{"formula": "gas-phase reaction HfCl3(OH) → HfCl3 + OH", "xc": "a collision-limit estimate on CCSD(T)//PBE0-D3(BJ)", "remark": "not checked against measurements", "log10 of an upper bound on the high-pressure rate constant in s⁻¹ (200 °C)": -44.6, "log10 of an upper bound on the high-pressure rate constant in s⁻¹ (300 °C)": -33.9, "log10 of an upper bound on the high-pressure rate constant in s⁻¹ (400 °C)": -26.4}
{"formula": "Ge (Fd-3m) with B on 1.56% of the Ge sites (6.8×10²⁰ cm⁻³)", "case": "periodic array of neutral dopants, at the undoped r2SCAN lattice", "xc": "r2SCAN", "mean linear lattice strain if the cell were freed [%]": -0.496, "linear lattice strain per dopant density [Å³]": -7.25}
{"formula": "a-InGaZnO (In:Ga:Zn = 1:3:2)", "case": "Zn atom (bonded to 4 O at 1.89 to 2.01 Å), defect-free, quenched sample 1", "xc": "HSE06 on r²SCAN geometries", "remark": "such values missed their lab check; a learned potential made the glass; the sign means little, as η is near 1", "quadrupole coupling C_Q of ⁶⁷Zn [MHz]": 17.4}
{"formula": "V_N + H near the Si3N4/Si(001) interface", "case": "0.1 Å into the Si from interface 1", "xc": "HSE06", "remark": "one site in one model", "net spin moment (charge state +1) [μB]": 1, "length of the H atom's shortest bond, to Si (charge state +1) [Å]": 1.51, "intrinsic atomic orbital (IAO) charge of the H atom (charge state +1) [e]": -0.20, "largest Hirshfeld spin of one atom, on Si (charge state +1) [μB]": 0.26}